First-principles data

We ran DFT (r2SCAN) on BeAu2SiTe4 in I-4, tetragonal and found that its formation energy per atom is -0.1 eV atom⁻¹.